| Crystal | Symmetry | Case | Theory | Volume [Å³/atom] |
|---|---|---|---|---|
| trigonal Ba2AlGaSn2H2 | P3m1, trigonal | 2 + 2 superlattice | PET-MAD-S 1.6 (machine-learned potential) | 24 |